DFT results

DFT (r2SCAN) predicts that oxygen vacancy near the Al2O3/Ge(001) interface (0.4 Å into the amorphous Al2O3 from interface 1, the upper (001) face of Ge against Al2O3, total charge +2, reaction: H in the O vacancy + H on a nearby anion → the vacancy + H2) (remark: one path at one site in one model; only H's modes are counted; not checked against measurements) has a ΔZPE of the forward barrier for H of -0.109 eV, a ZPE(TS) − ZPE(initial state), D isotope of -0.077 eV, a ΔZPE‡_rev (H) of -0.046 eV, a ZPE correction to the reverse activation energy (D) of -0.033 eV, a zero-point energy correction to the reaction energy, with hydrogen of -0.063 eV and a zero-point energy contribution to ΔE of reaction, with deuterium of -0.044 eV.

r2SCAN+rVV10 gives a vacuum-separated ZrO2 (111) slab containing 6 cation layers and constructed from the monoclinic structure (space group P21/c) (unpassivated, 1 Al on Zr sites plus 1 interstitial H per 49 Å² surface cell, dopants in the top cation layer) (remark: not checked against measurements; includes a lasting rearrangement of the host) an avg. effective CN of Al of 4.0, an average bond length around aluminum of 1.785 Å, a mean QTAIM charge of Al of 2.48 e, a min. Al–H dist. of 2.34 Å and a bond-vector change averaged over bonds far from the dopants of 0.02 Å.

rev-vdW-DF2 predicts that the reaction Al(CH3CH(CH2)CH3)3* → Al(CH3CH(CH2)CH3)2* + CH3CH(CH2)CH3* on Al/Sc-terminated Al3Sc(111) precovered with 2.5 (Cp) per nm² (supercell area of 2.03 nm²) (remark: this method missed its lab check on clean surfaces' barriers; the surface itself rearranges) has a transition-state energy relative to the adsorbed reactant of 0.92 eV.

hybrid DFT (HSE06) predicts that a Sn–Sn defect pair (SnHf–SnHf) in baddeleyite-type hafnia (charge -1, spin 1/2, about C1 symmetry, nucleus: O with 2 Sn at 2.05 to 2.43 Å and 2 Hf at 2.16 to 2.22 Å, 2.43 Å from the atom with the most spin) (remark: this charge is never the stable one) has a Fermi contact hyperfine coupling a_iso of ¹⁷O of -79.3 MHz, a ¹⁷O dipolar hyperfine coupling T (A∥ = a_iso + 2T) of -5.25 MHz, a ¹⁷O NQCC of -3.59 MHz, an asymmetry parameter η of 0.24, a N↑ − N↓ in the atom's Voronoi cell of 0.053 electrons and an atomic s spin population ρ_s (PAW sphere) of 0.009 electrons.

optB88-vdW//rev-vdW-DF2 gives atomic Cl adsorbed on Ru/Si-terminated CsCl-type RuSi(110) precovered with 16.5 Ru per nm² (supercell area of 0.97 nm²) (remark: the same calculation in rev-vdW-DF2 missed its lab check on clean surfaces; the surface itself rearranges; the program warned about an electronic state) an E_ad (negative = bound) of -4.12 eV and an adsorption energy relative to that on the clean surface (positive = destabilized) of -1.13 eV.

ωB97X-D3(BJ) predicts that gaseous Sc(OH)Cl2 has a molecular dipole moment of 3.18 D.

HSE06 on r2SCAN geometries gives an In atom (bonded to 5 O at 2.03 to 2.29 Å) in amorphous In-Zn mixed oxide with a molar In-to-Zn ratio of 5:1 (defect-free quenched configuration #3) (remark: such values missed their lab check, which had only other elements; a learned potential made the glass) a ¹¹⁵In quadrupolar coupling constant C_Q of -432 MHz.

hybrid DFT (HSE06) predicts that Br substituting for P (BrP) in ordered Ga0.75Al0.25P (space group No. 215) (atomically ordered alloy) (remark: a further charge may be stable) has a most positive stable charge of 2 e and a lowest charge state that is stable of 0.00 e.

rev-vdW-DF2 on r2SCAN+rVV10 geometries predicts that the reaction Ge-Ge + H2O → Ge-OH + H-Ge of one molecule with one Ge-Ge bond in a-GeSe (3-bond average, typical sites) (remark: barely checked against measurements; a learned potential made the glass; probably about 0.2 eV too low, to judge by coupled cluster on molecules; many such bonds gave no path; at some sites the attacked bond doesn't fully break; at some sites it includes the molecule's move from another atom, where it may react more easily) has a transition-state energy above the molecule's lowest state beside the bond of 2.11 eV.

HSE06+D3(BJ) predicts that a dangling bond on an O atom bonded to three Hf, near the interface between amorphous HfO2 and 1L MoS2 (distance from interface 2 into the amorphous HfO2: 1.5 Å) (remark: one site in one model; a metastable level; this method missed its lab check) has a ΔQ between the relaxed geometries of charge states 0 and -1 of 4.1 amu^½ Å.

hybrid DFT (HSE06) predicts that Cd substituting for Ti (CdTi) in cubic STO has a Cd–O nearest-neighbour bond length for charge +1 of 2.10 Å, an off-center displacement of Cd (charge state +1) of 0.11 Å, a Cd–O nearest-neighbour bond length for charge 0 of 2.12 Å, an off-center displacement of Cd (charge state 0) of 0.12 Å, a Cd–O nearest-neighbour bond length for charge -2 of 2.14 Å and an off-center displacement of Cd (charge state -2) of 0.00 Å.

HSE06 ΔSCF on r2SCAN+rVV10 geometries predicts that an F atom (bonded to Ga of the surface) of reacted XeF2 (split into Xe (with no bond to the surface), F (on Ga) and F (on As)) on bare In0.5Ga0.5As(110) (coverage 0.69 per nm²) (remark: not checked against measurements; the alloy is an ordered stand-in; other products may be lower) has a chemical shift ΔE_b of the fluorine 1s binding energy relative to fluorine bonded to xenon in XeF2 vapour of -3.28 eV.

r2SCAN-D4/SMD//B3LYP-D4 gives H3O⁺-mediated Ge–O bond hydrolysis in Ge(OH)3–OGe(OH)3 (GeO2 cluster model) in aqueous solution (no added explicit water, 1 mol L⁻¹ etchant, associative reaction path) (remark: this method missed its lab check; with so few waters the separated reactants lie too high, so the etchant seems too reactive) a Gibbs energy change ΔG for forming the prereaction complex from the separated reactants at 25 °C of -26.5 kJ/mol, a Gibbs energy of activation for TS1 measured from the separated reactants (Ge-O formation and H transfer, 25 °C) of 36.1 kJ/mol, a Gibbs energy of the addition intermediate at 25 °C measured from the isolated reactants of -4.0 kJ/mol, a Gibbs energy at 25 °C of the second transition state, where the germanium–oxygen bond breaks, referenced to infinitely separated reactants of 27.5 kJ/mol and a relative Gibbs energy of the post-reaction complex (25 °C, separated reactants as zero) of 5.3 kJ/mol.

optB86b-vdW on r2SCAN geometries predicts that Ta substituting for Al (TaAl) in niobium trialuminide (space group No. 139) (most favorable crystallographically distinct site, rich conditions limited only by the pure elements or spontaneous vacancies, no other intermetallics or compounds included) (remark: not checked against measurements) has a solution energy of Ta under Nb-rich conditions, relative to bulk Ta of 0.81 eV and a solution energy of Ta under Al-rich conditions, relative to bulk Ta of 1.37 eV.

r2SCAN-D4//ωB97X-D3(BJ) gives the post-reaction complex of the gas-phase protolysis IrF6 + CH3CH2OH → Ir(CH3CH2O)F5 + HF (total spin 3/2) (remark: not checked against measurements; strong spin-orbit coupling is left out) a H(298 K) − ΣH(free reactants, 298 K) of -88.6 kJ/mol.

ωB97M-V/SMD//B3LYP-D4 gives the oxidative attack of HO2⁻ on the Si–Si bond of the Si(OH)3–SiH2SiH3 cluster model of Si in water (microsolvated by 3 additional H2O, c(etchant) = 1 mol/L, oxidation in multiple steps) (remark: this method missed its lab check) a contribution of the gas-phase electronic energy to Δ‡G at T = 25 °C of 25.4 kJ/mol, an implicit-solvent correction to the activation free energy at 25 °C of 13.5 kJ/mol, a zero-point energy contribution to the Gibbs free energy of activation at 25 °C of -2.2 kJ/mol, a thermal correction to ΔH‡ at 25 °C (ZPE not included) of -1.8 kJ/mol and a −TΔS‡ at 25 °C of 4.3 kJ/mol.

RPBE on rescaled rev-vdW-DF2 geometries gives Ir(100) with one Ir atom 1.8 Å below the surface replaced by Sc (remark: the same calculation in rev-vdW-DF2 missed its lab check on pure metals; the real surface reconstructs, unlike this one) a ΔE_sub (Sc from Sc(s), Ir to Ir(s)) of -2.09 eV and a segregation energy ΔE_seg referenced to a like site 3.8 Å beneath the surface (negative values favour this site) of -0.31 eV.

r2SCAN+rVV10 predicts that adsorption system of C2H4 on hydroxylated Y2O3(111) (bixbyite), 3.1 bridging OH nm^-2 (not dissociated, surface concentration 0.52E14 cm-2) has a q_ads (Bader, net) of -0.03 e and a vacuum level shift ΔE_vac due to adsorption of -0.03 eV.

RPBE gives a single Mn adatom on Cu(110) (remark: the same calculation in r2SCAN+rVV10 missed its lab check on barriers) a ΔE_hop, easy direction of 0.141 eV, a second-lowest directional hopping barrier for surface diffusion of 0.982 eV and an E_a (exchange mechanism, adatom with surface atom) of 0.187 eV.

B2GP-PLYP-D3(BJ)//ωB97X-D3(BJ) gives the gas-phase ion-pair formation e⁻ + Sc(tBu)Cl2 → Sc(tBu)Cl⁺ + Cl⁻ + e⁻ (remark: not checked against measurements) a minimum energy thermochemically required for the reaction at 0 K of 7.64 eV.

harmonic transition-state theory on r2SCAN+rVV10//rev-vdW-DF2 gives the reaction H2* → 2 H* on Ru(10-15) precovered with 2.4 PhEt per nm² (1.69 nm² cell, PhEt: ethylbenzene) (remark: the same calculation in rev-vdW-DF2 missed its lab check on clean surfaces' barriers; an adsorbed state may be short-lived; it may split as it lands; getting through the layer probably has a higher barrier; no saddle, as the path falls straight to the products) a base-10 logarithm of the forward reaction rate constant in s⁻¹ at 200 °C of 11.5, a base-10 logarithm of the forward reaction rate constant in s⁻¹ at 300 °C of 11.4 and a base-10 logarithm of the forward reaction rate constant in s⁻¹ at 400 °C of 11.3.

HISS predicts that a Si dangling bond (backed by three Si, a centre of the Pb family) with B in place of the Si near the interface of Si4O5N2 on Si(001) (0.9 Å into the Si from interface 1) (remark: one site in one model; not checked against measurements) has a passivation reaction energy (negative if exothermic) exchanging atoms with α-rhombohedral B and Si (Fermi level at mid-gap of Si) of 0.57 eV.

PBE0-D3(BJ)/SMD//B3LYP-D4 predicts that the reaction Si(OH)F2-OSiH3 + HF + H3PO4 (aq, Si-O cleavage, SiO2 cluster model) (reactants plus 3 explicit H2O, preformed etchant complex conc. 1 M, associative mechanism) (remark: this method missed its lab check; the change with temperature is unreliable) has a lg(k/s⁻¹) per bond from Eyring theory at 80 °C and c(preassociated etchant) = 1 mol/L of 5.3 and a lg(k/s⁻¹) per bond from Eyring theory at 160 °C and c(preassociated etchant) = 1 mol/L of 4.8.

PBEsol ΔSCF on r2SCAN+rVV10 geometries gives a C atom (bonded to H, 2 C and Ru; one of 8 alike) of intact adsorbed Ru(EtCp)2 on bare α-Al2O3(0001) (coverage 0.73 per nm²) (remark: not checked against measurements) a core-level C 1s binding-energy shift (relative to C bonded to H, 2 C and Ru in gaseous Ru(EtCp)2, a mean over 8 such atoms) of 0.29 eV.